DFT results

SiH2I2 adsorbed on the (10-12) facet of NbSi2 with Si as the terminating layer was studied in detailed balance with unit sticking on r²SCAN+rVV10//rev-vdW-DF2 (remark: the same calculation in rev-vdW-DF2 missed its lab check on binding energies; an adsorbate has partly split; some starts fell apart, so it may be short-lived), where its log10 of the rate constant for desorption in s⁻¹ at 200 °C equals 0.4, its log10 of the rate constant for desorption in s⁻¹ at 300 °C equals 3.2 and its log10 of the rate constant for desorption in s⁻¹ at 400 °C equals 5.1. the transition structure for formation of CrO2(C2H5)Cl and Zn(C2H5)Cl via gas-phase ligand exchange of CrO2Cl2 with Zn(C2H5)2 (on the singlet surface) was studied in ωB97X-D3(BJ), where its r_Zn–Cl (forming bond) equals 2.71 Å and its Mayer bond order between the bond-forming Zn and Cl atoms equals 0.16. the asymmetric 73° grain boundary (4 -1 -3)/(-2 1 15) in D023 Al3Zr was studied in GGA-PBEsol (remark: not checked against measurements), where its grain-boundary energy γGB equals 1.23 J m-2. A Ga atom (neighbours O at 1.88, 1.94, 2.00 and 2.04 Å; H at 1.59 Å; nearest metal Zn at 3.06 Å; 1.59 Å from the defect) at an O vacancy holding one H (charge 0; as H on metal; the missing O was bonded to 2 Ga and 1 Zn; nearest metals Ga at 1.8 Å, Ga at 2.0 Å, Zn at 2.3 Å, In at 3.4 Å and In at 3.9 Å) in a-InGaZnO4 at a low density of 5.24 g/cm³ was studied in LAK on r²SCAN geometries (remark: a learned potential made the glass; it may ionize in a larger cell; this form is never the stable one in HSE06), where its integrated s spin density within the atom's PAW sphere equals 0.016 electrons, its on-site p spin magnetisation within the PAW radius equals 0.020 electrons and its d-orbital spin population in the atom's PAW sphere equals 0.003 electrons. Within harmonic transition-state theory on rev-vdW-DF2, SiH4* + Cl* → SiH3* + HCl* on Si-terminated TaSi2(10-12) (remark: this method missed its lab check on barriers; only an estimate, as no saddle converged) is found to have a log10(kf/s⁻¹) at 200 °C, per site at unit coverages of -2.6, a log10(kf/s⁻¹) at 300 °C, per site at unit coverages of 0.3, a log10(kf/s⁻¹) at 400 °C, per site at unit coverages of 2.4 and a log10 of the reverse rate coefficient in s⁻¹ per surface site at 300 °C, for unit coverages of the reacting species of 7.4. Bis(cyclopentadienyl)dimethylhafnium adsorbed on a full inhibitor layer of aniline (bound by aniline + OH* → C6H6N* + H2O; 4.2 per nm²) on amorphous HfO2 surface with an OH density of 6.7 nm⁻² (A = 1.19 nm² per cell) was studied in HSE06-D3(BJ)//r²SCAN+rVV10 (remark: not checked against measurements; one patch of a glass that a learned potential made), where its adsorption energy of the intact molecule, negative when bound equals -0.72 eV. An O atom (bonded to 4 In at 2.12 to 2.21 Å) in non-crystalline In–Ga–Zn oxide with [In]:[Ga]:[Zn] = 5:1:6 (no defects, quench #2) was studied in HSE06 on r²SCAN geometries (remark: such values missed their lab check; a learned potential made the glass), where its C_Q(¹⁷O) equals 1.99 MHz. Within r²SCAN+rVV10//rev-vdW-DF2, the reaction 1/2 Rh(s) + H2O2(g) → 1/2 RhO2(s) + H2O(g) (remark: not checked against measurements) is found to have a reaction energy (electronic) of -2.66 eV, a Gibbs free energy of reaction at 200 °C and 1 bar partial pressure of each gas of -2.53 eV, a Gibbs free energy of reaction at 300 °C and 1 bar partial pressure of each gas of -2.50 eV and a Gibbs free energy of reaction at 400 °C and 1 bar partial pressure of each gas of -2.47 eV. Within HSE06-D3(BJ) on r²SCAN+rVV10 geometries, a single He atom on freestanding 1L h-BN with one V_B defect (physically adsorbed) is found to have a total spin magnetic moment of 1 μ_B, a size of the largest atomic moment that opposes the main one (in its PAW sphere) of 0.57 μB, a size of the largest atomic moment (in its PAW sphere) of 0.62 μB and a computed Γ-point band gap (71-atom sheet supercell) of 2.18 eV. MoO2Cl2 adsorbed on a full inhibitor layer of methanesulfonic acid (bound by MeSO3H + OH* → CH3SO3* + H2O; 3.6 per nm²), less one molecule per cell, on amorphous Al2O3 surface with an OH density of 7.2 nm⁻² (A = 1.11 nm² per cell) was studied in transition-state theory on r²SCAN+rVV10 (remark: not checked against measurements; one patch of a glass that a learned potential made; the slab has a lower form; with estimated vibrations), where its Arrhenius activation energy of molecular desorption at 400 °C equals 1.28 eV, its log10 of the attempt frequency for molecular desorption in s⁻¹ at 400 °C equals 17.6, its log10 k_des (k_des in s⁻¹) for desorption of the intact molecule at 250 °C equals 5.3, its log10 k_des (k_des in s⁻¹) for desorption of the intact molecule at 400 °C equals 8.0 and its log10 k_des (k_des in s⁻¹) for desorption of the intact molecule at 550 °C equals 9.7. Within GGA-PBEsol, Re on Sc's site in L12 Al3Sc [Pm-3m] (remark: not checked against measurements) is found to have a hydrostatic strain-induced shift in formation energy at ΔV/V = -1.5% of -93 meV, a hydrostatic strain-induced shift in formation energy at ΔV/V = +1.5% of 91 meV, a formation energy relative to the unstrained crystal at -2% biaxial strain in the (001) plane of -242 meV, a formation energy relative to the unstrained crystal at +2% biaxial strain in the (001) plane of 145 meV, a ΔE^f (σ ∥ [100], ε = -1%) of -47 meV and a ΔE^f (σ ∥ [100], ε = +1%) of 32 meV. Within r²SCAN+rVV10, a surface O atom (bonded to 3 Zr, and to Hf of the adsorbate; 0.5 Å below the adsorbate-free surface's top heavy atom; one of 2 alike) beside the adsorbed product of the step Hf(NMe2)4 → Hf(NMe2)3* + NMe2* on bare, unpassivated (-111) surface of the monoclinic polymorph of ZrO2 (adsorption density 0.75 nm⁻²) (remark: the product may have lower forms) is found to have a length of the shortest oxygen–zirconium bond of 2.22 Å, a distance from O to its farthest bonded Zr neighbor of 2.39 Å and an O–Hf bond length to the adsorbate of 2.27 Å. Within harmonic transition-state theory on rev-vdW-DF2, the reaction Ti(N(CH3)2)2(NH3)Cl* → Ti(N(CH3)2)2Cl* + NH3* on N/Ti-terminated TiN(100) (remark: this method missed its lab check on barriers; no saddle was found on the path) is found to have a log10 of the forward rate constant in s⁻¹ at 200 °C of 9.3, a log10 of the forward rate constant in s⁻¹ at 300 °C of 10.0, a log10 of the forward rate constant in s⁻¹ at 400 °C of 10.5 and a log10 of the reverse rate coefficient in s⁻¹ per surface site at 300 °C, for unit coverages of the reacting species of 9.0. Within PBEsol on HSE06 geometries, aluminum on a lattice site complexed with an iron interstitial in silicon (charge +1, spin 2, about Cs symmetry, nucleus: Si with 4 Si at 2.36 to 2.40 Å and 1 Fe at 2.90 Å, 2.9 Å from the atom with the most spin, mean of 2 alike) is found to have a N↑ − N↓ in the atom's Voronoi cell of 0.013 electrons. Within DD-PBE0 on HSE06 geometries, Al on Si's site next to Al on Si's site in α-quartz SiO2 [P3221] (charge -1, spin 1/2, about C1 symmetry, nucleus: Si with 4 O at 1.58 to 1.62 Å, 3.47 Å from the atom with the most spin) (remark: the isotropic part lacks core polarization) is found to have an A_iso(²⁹Si) of 0.54 MHz and a b(²⁹Si) (A∥ = a + 2b) of -0.34 MHz. Within transition-state theory on rev-vdW-DF2//r²SCAN+rVV10, the reaction Mo(cht)(CO)3 → Mo(cht)(CO)2* + CO* (Mo(cht)(CO)3 = tricarbonyl(cycloheptatriene)molybdenum) at a full inhibitor layer of bis(dimethylamino)dimethylsilane (bound by SiMe2(NMe2)2 → SiC6H17N2* + ½ H2; 2.0 per nm²) on clean (110) facet of Mo (at a gas pressure of 10 Pa, in a 1.54 nm² simulation cell) (remark: not checked against measurements; from a constrained structure, not a true saddle; the inhibitors move aside, over an unknown barrier; the rate leaves out the wait in a deeper state, so may be far too fast; the top may be a constrained point on the way into the layer; with estimated vibrations) is found to have a log10 of net reaction events per site per second at 150 °C, disregarding competing reactions of -9.7, a log10 of net reaction events per site per second at 250 °C, disregarding competing reactions of -8.6 and a log10 of net reaction events per site per second at 350 °C, disregarding competing reactions of -7.7. HfCl4 adsorbed on a full inhibitor layer of butanoic acid (bound by nPrCOOH → C4H7O* + O* + ½ H2; 4.0 per nm²) on clean (110) facet of W (A = 1.48 nm² per cell) was studied in transition-state theory on r²SCAN+rVV10 (remark: not checked against measurements; with estimated vibrations), where its Arrhenius activation energy of molecular desorption at 250 °C equals 1.26 eV, its log10 of the attempt frequency for molecular desorption in s⁻¹ at 250 °C equals 17.8, its log10 k_des (k_des in s⁻¹) for desorption of the intact molecule at 150 °C equals 2.8, its log10 k_des (k_des in s⁻¹) for desorption of the intact molecule at 250 °C equals 5.7 and its log10 k_des (k_des in s⁻¹) for desorption of the intact molecule at 350 °C equals 7.6. Within r2SCAN meta-GGA, a vanadium-for-calcium substitution in fluorite calcium fluoride is found to have an on-site magnetic moment of V in the +2 charge state, integrated over the PAW sphere of 1.01 μ_B, an on-site magnetic moment of V in the +1 charge state, integrated over the PAW sphere of 1.90 μ_B, an on-site magnetic moment of V in the 0 charge state, integrated over the PAW sphere of 2.71 μ_B, an on-site magnetic moment of V in the -1 charge state, integrated over the PAW sphere of 3.11 μ_B and an on-site magnetic moment of V in the -3 charge state, integrated over the PAW sphere of 3.03 μ_B. gaseous BH3(thf) (name: trihydrido(tetrahydrofuran)boron) was studied in ωB97X-D3(BJ), where its ZPE equals 4.109 eV. The initial uptake of bis(ethylcyclopentadienyl)ruthenium after the inhibitor acetylacetone (enol) (100 Pa; a full layer wherever it stays) on Cu2O(100) with 5.6 bridging OH per nm² (a model of copper's native oxide) versus methylated amorphous SiO2 (a model of SiOCH), with 2.8 Si-CH3 and 1.4 OH per nm² (precursor at 10 Pa) was studied in transition-state theory on rev-vdW-DF2//r²SCAN+rVV10 (no better than guessing on published processes) (remark: this method missed its lab check on sticking probabilities; first steps on ideal surfaces, not a film's selectivity; one patch of a glass that a learned potential made; the limits are for a further step that takes 1 s or no time; the slab may have a lower form; this approach missed its lab check on selectivity; uptake on SiOCH may be too high; uptake on oxidised Cu may be too low), where its log₁₀ of uptake rate on oxidized Cu over SiOCH (lower limit, 150 °C) equals -19.7 and its log10(rox-Cu/r_SiOCH) upper bound (150 °C) equals -10.6. Within HISS, missing oxygen atom in the amorphous Ga2O3 network (independent structural model 2 with 180 atoms) (remark: a learned potential made the glass; not checked against measurements) is found to have a percolation threshold energy for long-range hopping above the most stable site, charge state +2 of 1.88 eV. Ni on Ta's site in Ta2N [P-31m] was studied in PBEsol on r²SCAN geometries (remark: not checked against measurements), where its heat of solution of nickel (references: bulk Ni and bulk Ta) equals 2.28 eV. the gas-phase dissociative ionization e⁻ + Se(NMe2)(OH) → Se(NMe2)⁺ + OH + 2 e⁻ was studied in CCSD(T)//ωB97X-D3(BJ) (remark: not checked against measurements), where its thermodynamic threshold (T = 0 K) equals 10.23 eV. the gas-phase reaction LiMe → Li + Me was studied in ωB97M(2)//PBE0-D3(BJ) (remark: not checked against measurements), where its bond dissociation enthalpy at 298 K equals 200.4 kJ mol⁻¹. A fluorine-for-nitrogen substitution in gallium nitride (neutral, off-site F, vacancy–interstitial-like, defect concentration 1×10²⁰ cm⁻³, directionally averaged) was studied in HSE06 (partly with r²SCAN force constants) + T-matrix and Boltzmann transport (remark: the same calculation in r2SCAN missed its lab check; rough, as an atom is too loosely held to be harmonic), where its κL reduction at 300 K equals 67 % and its increase in thermal resistivity at 300 K equals 8.6 m K/kW. A Ga atom (with a share of the trapped electrons; neighbours O at 1.88, 1.95 and 1.98 Å; nearest metal In at 2.60 Å; 2.37 Å from the defect) at interstitial H (charge -1; as a hydroxyl; nearest metals Ga at 2.4 Å, In at 2.7 Å, In at 2.8 Å, In at 2.8 Å and In at 3.2 Å) in amorphous In-Ga-O with In:Ga = 2:1 was studied in HSE06 ΔSCF on r²SCAN geometries (remark: not checked against measurements; a learned potential made the glass; it may ionize in a larger cell; metals trap two of the electrons, and in HSE06 such forms are almost never as stable as charge +1; without the cell's charged background, about 0.2 eV higher per unit of positive charge), where its Ga 2p core-level shift (CLS) from the mean Ga binding energy in the pristine film equals -0.48 eV. the gas-phase ligand exchange SiHCl3 + Al(N(CH3)2)3 → SiHCl2N(CH3)2 + Al(N(CH3)2)2Cl was studied in ωB97M-V//ωB97X-D3(BJ) (remark: not checked against measurements), where its 298 K activation enthalpy for the singlet channel measured from the separated-reactant asymptote equals -17.8 kJ mol⁻¹. Within rev-vdW-DF2, atomic Si adsorbed on Si-terminated tetragonal MoSi2(112) precovered with 16.9 Si per nm² (in-plane cell area 1.24 nm²) (remark: the surface itself rearranges; the layer rearranges into a lower form than its reference) is found to have a nearest-neighbour distance from adsorbate Si to surface Si of 2.38 Å. bare zinc-blende ZnS(110) was studied in r²SCAN ΔSCF on r²SCAN+rVV10 geometries (remark: its lab check passed, but had no case like this; its calibration, in a metal, may not carry over), where its binding energy Eb of the 2p3/2 level of interior zinc approximately 4 Å deep (with respect to the vacuum level, aligned to one measured peak) equals 1027.33 eV. Within r2SCAN meta-GGA, a Ga atom (bonded to 4 O; 3.53 Å from the defect) at an O vacancy holding one H (charge +1; as H on metal; the missing O was bonded to 1 In, 1 Ga and 2 Zn; nearest metals In at 2.0 Å, Zn at 2.3 Å, Zn at 2.4 Å, Ga at 2.7 Å and Zn at 3.5 Å) in non-crystalline In–Ga–Zn oxide with [In]:[Ga]:[Zn] = 1:1:2 (remark: not checked against measurements; a learned potential made the glass; includes a lasting rearrangement of the glass; without the cell's charged background, about 0.2 eV higher per unit of positive charge; with the core hole its sign may differ) is found to have an initial-state ΔBE(Ga 1s) vs. the Ga mean in the defect-free film of 0.54 eV and an initial-state Ga 1s core-level binding energy shift relative to the same atom in the defect-free structure of -0.04 eV. Within HSE06 hybrid DFT, a silicon-on-carbon antisite defect complexed with the carbon vacancy in 4H-silicon carbide (4H polytype, charge +1, spin 1/2, on the quasi-cubic site of C and the quasi-cubic site of C, about C1 symmetry, nucleus: Si with 3 C at 1.85 to 1.89 Å, 3.2 Å from the atom with the most spin) (remark: the isotropic part lacks core polarization) is found to have an A_iso(²⁹Si) of -86.0 MHz and a b(²⁹Si) (A∥ = a + 2b) of -18.5 MHz. Within scalar-relativistic ωB97M-V, the O–Ca pair (neutral atoms, isolated) (lowest electronic state found, relative to the separated-atom limit) (remark: not checked against measurements) is found to have a pair interaction energy at an interatomic distance of 0.35 Å of 1031.5 eV, a pair interaction energy at an interatomic distance of 0.4 Å of 752.5 eV, a pair interaction energy at an interatomic distance of 0.45 Å of 565.8 eV, a pair interaction energy at an interatomic distance of 0.5 Å of 427.7 eV, a pair interaction energy at an interatomic distance of 0.6 Å of 238.0 eV and a pair interaction energy at an interatomic distance of 0.7 Å of 130.8 eV.